DFT results

A C atom (in C4H10O2Sb; bonded to 2 H, O and C; C-O 1.44 Å, C-C 1.51 Å) of the adsorbed product of the step O-H* + Sb(OEt)3 → O-Sb(OEt)2* + EtOH on α-cristobalite SiO2(101) surface with 4.9 single silanol groups per nm² (coverage = 0.61/nm2) was studied in r2SCAN+rVV10 (remark: the product may have lower forms), where its bond length C-H equals 1.10 Å and its height above the adsorbate-free surface's top heavy atom equals 2.1 Å.
A C atom (bonded to H, 2 C and Pt, and to Al of the surface) of intact adsorbed Pt(MeCp)Me3 on clean (110) surface of RuAl (coverage = 1.00/nm2) was studied in r2SCAN+rVV10 (remark: partly dissociated, with a bond stretched by over 18%; at best metastable, as a reacted form is lower), where its bond length C-H equals 1.11 Å, its shortest bond length C-C equals 1.52 Å, its longest bond length C-C equals 1.54 Å, its bond length C-Pt equals 2.28 Å, its bond length C-Al (to the surface) equals 2.30 Å and its height above the adsorbate-free surface's top heavy atom equals 2.4 Å.
Within r2SCAN+rVV10, a C atom (bonded to 3 H and N; the lower in binding energy of 2 such) of intact adsorbed SiMe3(NMe2) on clean 4H-SiC (11-20) (coverage = 0.93/nm2) (remark: at best metastable, as a reacted form is lower) is found to have a bond length C-H of 1.09 Å, a bond length C-N of 1.50 Å and a height above the adsorbate-free surface's top heavy atom of 2.3 Å.
Within r2SCAN+rVV10, a C atom (bonded to 3 H and C) of intact adsorbed EtOH on F-terminated monoclinic HfO2(001) (7.6 bridging F/nm²) (coverage = 0.95/nm2) (remark: one of several forms of this termination; the surface is metastable, as it has a lower form) is found to have a bond length C-H of 1.09 Å, a bond length C-C of 1.51 Å and a height above the adsorbate-free surface's top heavy atom of 3.0 Å.
Within r2SCAN+rVV10, a C atom (in CH3; bonded to 3 H, and to Si of the surface) of reacted GaMe3 (split into C2H6Ga (on Ge) and CH3 (on Si)) on Si0.5Ge0.5(100)-p(2×2) (clean, asymmetric-dimer model) (coverage = 0.82/nm2) (remark: one random arrangement of the alloy; other products may be lower) is found to have a bond length C-H of 1.09 Å, a bond length C-Si (to the surface) of 1.88 Å and a height above the adsorbate-free surface's top heavy atom of 1.4 Å.
Within r2SCAN+rVV10, a C atom (in C3H7O; bonded to H, O and 2 C) of the adsorbed product of the step Ti(OiPr)4 → Ti(OiPr)3* + OiPr* on bare wurtzite ZnO(10-10) surface (coverage = 0.75/nm2) (remark: the product may have lower forms) is found to have a bond length C-H of 1.10 Å, a bond length C-O of 1.43 Å, a bond length C-C of 1.52 Å and a height above the adsorbate-free surface's top heavy atom of 2.3 Å.
A C atom (bonded to 3 H and C; one of 2 alike) of intact adsorbed HNEt2 on (2×2) phase of fcc-site O on Ir(111) at 1/4 ML coverage (coverage = 0.98/nm2) was studied in r2SCAN+rVV10, where its bond length C-H equals 1.09 Å, its bond length C-C equals 1.51 Å and its height above the adsorbate-free surface's top heavy atom equals 2.3 Å.
A C atom (bonded to H, 2 C and Hf, and to Ti of the surface) of intact adsorbed HfCp(NMe2)3 on bare, unpassivated (001) surface of the C54 polymorph of TiSi2 (coverage = 0.64/nm2) was studied in r2SCAN+rVV10 (remark: the thin slab distorts; the surface is metastable, as it has a lower form; partly dissociated, with a bond stretched by over 18%; at best metastable, as a reacted form is lower), where its bond length C-H equals 1.25 Å, its shortest bond length C-C equals 1.44 Å, its longest bond length C-C equals 1.45 Å, its bond length C-Hf equals 2.40 Å, its bond length C-Ti (to the surface) equals 2.46 Å and its height above the adsorbate-free surface's top heavy atom equals 2.5 Å.